Calculated properties

optPBE-vdW run on InAl3AsSb3 in Cm, (010) slab, t_film = 8.7 Å (remark: doubtful: it includes the strain energy of another functional's geometry) finished: surface formation energy = 0.6 J/m^2
PBEsol+U run on ReCr2O6 in P42/mnm, (100) slab, t_film = 4.5 Å (remark: doubtful: it includes the strain energy of another functional's geometry) finished: surface formation energy = 1.7 J/m^2
mBEEF run on Ta2NbP in Cmcm, (010) slab, t_film = 14.4 Å (remark: doubtful: it includes the strain energy of another functional's geometry) finished: surface formation energy = 2.6 J/m^2
r2SCAN run on TiVO3 in P21/m, (010) slab, t_film = 10.1 Å (remark: doubtful: the cells may be in different spin or electronic states, so their differences needn't come from the stated change) finished: surface formation energy = 1.2 J/m^2
PET-MAD-S 1.6 (machine-learned potential) run on SrMg2InSn in I4mm, (100) surface, 4.7 Å film finished: surface formation energy = 0.8 J/m^2
HSE06 run on Ti2Pd3 in Cmcm, (110) surface, 8.9 Å film (remark: doubtful: it includes the strain energy of another functional's geometry) finished: surface formation energy = 1.8 J/m^2
HSE06 run on LaPdZnGa2 in I-4m2, (100) slab, t_film = 4.3 Å (remark: doubtful: it includes the strain energy of another functional's geometry) finished: surface formation energy = 1.2 J/m^2
HSE06 run on Ru3Al2B2 in Cmmm, (100) surface, 4.5 Å film (remark: doubtful: it includes the strain energy of another functional's geometry) finished: surface formation energy = 3.1 J/m^2
LDA run on Ca2Ni3O8 in C2/m, (110) surface, 15.0 Å film (remark: doubtful: it includes the strain energy of another functional's geometry) finished: surface formation energy = 1.4 J/m^2
r2SCAN+rVV10 run on CoCuAl2 in Fm-3m, (110) slab, t_film = 4.1 Å finished: surface formation energy = 1.9 J/m^2
PBEsol run on Ta3B2 in P4/mbm, (101) surface, 8.7 Å film finished: surface formation energy = 3.9 J/m^2
HSEsol run on RaSb2O6 in P-31m, (11-20) slab, t_film = 8.0 Å (remark: doubtful: it includes the strain energy of another functional's geometry) finished: surface formation energy = 1.2 J/m^2
PET-OMAD-S (machine-learned potential) run on ZnSe in Pmmn, (010) slab, t_film = 18.4 Å finished: surface formation energy = 0.2 J/m^2 [experiment: ZnSe (F-43m): surface energy = 0.6 J/m² ((110) face, fracture energy, fracture experiments)]
SOGGA run on CoNiCuAl3 in P4mm, (110) slab, t_film = 4.1 Å (remark: doubtful: it includes the strain energy of another functional's geometry) finished: surface formation energy = 2.0 J/m^2
r2SCAN run on Zr2PtSi2 in P4/mbm, (100) slab, t_film = 12.7 Å finished: surface formation energy = 2.0 J/m^2
r2SCAN run on Sr3Al2SnGe in Imm2, (100) slab, t_film = 10.8 Å finished: surface formation energy = 0.9 J/m^2